methylated amorphous SiO2 with 2.8 Si-CH3/nm² and 1.4 OH/nm² (model of SiOCH), reaction C3H9Si* + H2O → C3H10OSi + H* at a full inhibitor layer of (dimethylamino)trimethylsilane (bound by SiMe3(NMe2) + H* → SiC3H9* + C2H7N; 0.7 per nm²), 1.45 nm² cell, gas at 10 Pa by transition-state theory on HSE06-D3(BJ)//r²SCAN+rVV10 (remark: r2SCAN+rVV10 missed its lab check on layers' densities and losses; one patch of a glass that a learned potential made; the slab may have a lower form) -> log10 of the site-normalised net rate (s⁻¹) at 150 °C, parallel reactions not considered -15.2, log10 of the site-normalised net rate (s⁻¹) at 250 °C, parallel reactions not considered -12.3, log10 of the site-normalised net rate (s⁻¹) at 350 °C, parallel reactions not considered -10.4, log10 of the site-normalised net rate (s⁻¹) at 450 °C, parallel reactions not considered -8.9
clean Ru(0001), reaction [C2H2N3]H* + HfCp(NMe2)3 → [C2H2N3]Hf(C5H5)(NMe2)2* + HNMe2 (HfCp(NMe2)3 = (cyclopentadienyl)tris(dimethylamido)hafnium) at a full inhibitor layer of 1,2,4-triazole (bound by triazole → C2H3N3*; 3.8 per nm²), less one molecule per cell,, 1.57 nm² cell, gas at 10 Pa by transition-state theory on optB88-vdW//r²SCAN+rVV10 (remark: not checked against measurements; an unconfirmed saddle; the separated products may be too high; with estimated vibrations) -> log10 of the site-normalised net rate (s⁻¹) at 150 °C, parallel reactions not considered 1.7, log10 of the site-normalised net rate (s⁻¹) at 250 °C, parallel reactions not considered 0.1, log10 of the site-normalised net rate (s⁻¹) at 350 °C, parallel reactions not considered -1.0
OH-terminated amorphous Al2O3 (7.2 OH nm⁻²), reaction O-H* + AlMe2(OiPr) → O-AlMe(OiPr)* + CH4 (AlMe2(OiPr) = isopropoxodimethylaluminium) at a full inhibitor layer of acetic acid (bound by AcOH + OH* → C2H3O2* + H2O; 5.4 per nm²), less one molecule per cell,, 1.11 nm² cell, gas at 10 Pa by transition-state theory on HSE06-D3(BJ)//r²SCAN+rVV10 (remark: not checked against measurements; one patch of a glass that a learned potential made; the reference layer relaxed to a lower form; the slab has a lower form; with estimated vibrations) -> log10 of the site-normalised net rate (s⁻¹) at 150 °C, parallel reactions not considered -5.4, log10 of the site-normalised net rate (s⁻¹) at 250 °C, parallel reactions not considered -3.8, log10 of the site-normalised net rate (s⁻¹) at 350 °C, parallel reactions not considered -3.8
bare Mo(110), reaction [C4H9O3P]H* + MoO2Cl2 → [C4H9O3P]MoO2Cl* + HCl at a full inhibitor layer of butylphosphonic acid (bound by BuPO3H2 → PC4H10O3* + ½ H2; 5.9 per nm²), less one molecule per cell,, 1.54 nm² cell, gas at 10 Pa by transition-state theory on optB88-vdW//r²SCAN+rVV10 (remark: not checked against measurements; from a constrained structure, not a true saddle; the adsorbed precursor is ionized, so this holds only at about one per cell; the reference layer relaxed to a lower form; with estimated vibrations) -> log10 of the site-normalised net rate (s⁻¹) at 250 °C, parallel reactions not considered -12.9, log10 of the site-normalised net rate (s⁻¹) at 400 °C, parallel reactions not considered -10.3, log10 of the site-normalised net rate (s⁻¹) at 550 °C, parallel reactions not considered -8.6
bare Cu(111), reaction Hf(OiPr)4 → C12H27HfO4* + H* (by C-H scission; Hf(OiPr)4 = tetraisopropoxohafnium) at a full inhibitor layer of butanethiol (bound by BuSH → C4H9S* + ½ H2; 6.1 per nm²), less one molecule per cell,, 1.48 nm² cell, gas at 10 Pa by transition-state theory on rev-vdW-DF2//r²SCAN+rVV10 (remark: not checked against measurements; a surface atom is drawn up, over an unknown barrier; an unconfirmed saddle; assumes that the H is carried off; with estimated vibrations) -> log10 of the site-normalised net rate (s⁻¹) at 150 °C, parallel reactions not considered -18.1, log10 of the site-normalised net rate (s⁻¹) at 250 °C, parallel reactions not considered -15.5, log10 of the site-normalised net rate (s⁻¹) at 350 °C, parallel reactions not considered -13.6
a-Si3N4 slab terminated by NH2 (4.3 nm⁻²) and NH (4.3 nm⁻²), reaction Ru(dmbd)(CO)3 → Ru(dmbd)(CO)2* + CO (Ru(dmbd)(CO)3 = tricarbonyl(2,3-dimethylbutadiene)ruthenium) at a full inhibitor layer of acetic acid (bound by AcOH + NH2* → C2H3O2* + NH3; 4.3 per nm²), 1.16 nm² cell, gas at 10 Pa by transition-state theory on rev-vdW-DF2//r²SCAN+rVV10 (remark: not checked against measurements; a spectator ligand has slipped on or left its metal; its edge-sharing tetrahedra may be unusually reactive; one patch of a glass that a learned potential made; the slab has a lower form; with estimated vibrations) -> log10 of the site-normalised net rate (s⁻¹) at 150 °C, parallel reactions not considered -27.5, log10 of the site-normalised net rate (s⁻¹) at 250 °C, parallel reactions not considered -22.3, log10 of the site-normalised net rate (s⁻¹) at 350 °C, parallel reactions not considered -18.8
clean W(110), reaction Mo(CO)6 → Mo(CO)5* + CO* at a full inhibitor layer of pyrrole (bound by pyrrole → C4H4N* + ½ H2; 4.7 per nm²), less one molecule per cell,, 1.48 nm² cell, gas at 10 Pa by transition-state theory on optB88-vdW//r²SCAN+rVV10 (remark: not checked against measurements; from a constrained structure, not a true saddle; the product can fall back, so it assumes a further step that takes 1 s; with estimated vibrations) -> log10 of the site-normalised net rate (s⁻¹) at 150 °C, parallel reactions not considered -0.2, log10 of the site-normalised net rate (s⁻¹) at 250 °C, parallel reactions not considered -1.2, log10 of the site-normalised net rate (s⁻¹) at 350 °C, parallel reactions not considered -3.4
bare TiN(100), reaction Ru(tmm)(CO)3 → Ru(tmm)(CO)2* + CO* (Ru(tmm)(CO)3 = tricarbonyl(trimethylenemethane)ruthenium) at a full inhibitor layer of methanethiol (bound by MeSH → CH3S* + ½ H2; 6.2 per nm²), less one molecule per cell,, 1.78 nm² cell, gas at 10 Pa by transition-state theory on r²SCAN+rVV10 (remark: not checked against measurements; an unconfirmed saddle; other bonds change too; with estimated vibrations) -> log10 of the site-normalised net rate (s⁻¹) at 150 °C, parallel reactions not considered -27.5, log10 of the site-normalised net rate (s⁻¹) at 250 °C, parallel reactions not considered -22.7, log10 of the site-normalised net rate (s⁻¹) at 350 °C, parallel reactions not considered -19.8
a-MoO3 with 4.1 OH/nm² (Mo native oxide model), reaction O-H* + Mo(NMe2)4 → O-Mo(NMe2)3* + HNMe2 (Mo(NMe2)4 = tetrakis(dimethylamido)molybdenum), 1.46 nm² cell, gas at 10 Pa by transition-state theory on optB88-vdW//r²SCAN+rVV10 (remark: r2SCAN+rVV10 missed its lab check on sticking probabilities; a higher saddle may lie on the way; a structure isn't fully relaxed; an unconfirmed saddle; its electronic state is in doubt; one patch of a glass that a learned potential made) -> log10 of the site-normalised net rate (s⁻¹) at 150 °C, parallel reactions not considered 1.3, log10 of the site-normalised net rate (s⁻¹) at 250 °C, parallel reactions not considered 3.3, log10 of the site-normalised net rate (s⁻¹) at 350 °C, parallel reactions not considered 4.0, log10 of the site-normalised net rate (s⁻¹) at 450 °C, parallel reactions not considered 4.1
bare cubic TaN(100), distorted, reaction Hf(MeCp)2Me(OMe) → Hf(MeCp)2(OMe)* + Me* (Hf(MeCp)2Me(OMe) = methoxo(methyl)bis(methylcyclopentadienyl)hafnium), 1.54 nm² cell, gas at 10 Pa by transition-state theory on rev-vdW-DF2//r²SCAN+rVV10 (remark: this method missed its lab check on sticking probabilities; a structure isn't fully relaxed; its electronic state is in doubt; no saddle was found; the ideal slab's distortion is peculiar to this cell; the product can fall back, so it assumes a further step that takes 1 s) -> log10 of the site-normalised net rate (s⁻¹) at 150 °C, parallel reactions not considered 4.1, log10 of the site-normalised net rate (s⁻¹) at 250 °C, parallel reactions not considered 2.2, log10 of the site-normalised net rate (s⁻¹) at 350 °C, parallel reactions not considered -1.0, log10 of the site-normalised net rate (s⁻¹) at 450 °C, parallel reactions not considered -3.3
amorphous HfO2 with 6.7 OH per nm², reaction O-H* + HfI4 → O-HfI3* + HI at a full inhibitor layer of aniline (bound by aniline + OH* → C6H6N* + H2O; 4.2 per nm²), 1.19 nm² cell, gas at 10 Pa by transition-state theory on HSE06-D3(BJ)//r²SCAN+rVV10 (remark: not checked against measurements; a higher saddle may lie on the way; one patch of a glass that a learned potential made; other bonds change too; with estimated vibrations) -> log10 of the site-normalised net rate (s⁻¹) at 150 °C, parallel reactions not considered -19.1, log10 of the site-normalised net rate (s⁻¹) at 250 °C, parallel reactions not considered -15.9, log10 of the site-normalised net rate (s⁻¹) at 350 °C, parallel reactions not considered -13.6
Cu2O(100) surface bearing 5.6 bridging OH groups per nm², representing the native oxide of copper, reaction O-H* + Ru(tmm)(CO)3 → O-Ru(CO)3(tmm·H)* (Ru(tmm)(CO)3 = tricarbonyl(trimethylenemethane)ruthenium) at a full inhibitor layer of butylphosphonic acid (bound by BuPO3H2 + OH* → PC4H10O3* + H2O; 5.6 per nm²), less one molecule per cell,, 1.43 nm² cell, gas at 10 Pa by transition-state theory on optB88-vdW//r²SCAN+rVV10 (remark: not checked against measurements; from a constrained structure, not a true saddle; the final products' energy is unknown; the reference layer relaxed to a lower form; with estimated vibrations) -> log10 of the site-normalised net rate (s⁻¹) at 150 °C, parallel reactions not considered -55.8, log10 of the site-normalised net rate (s⁻¹) at 250 °C, parallel reactions not considered -45.3, log10 of the site-normalised net rate (s⁻¹) at 350 °C, parallel reactions not considered -38.1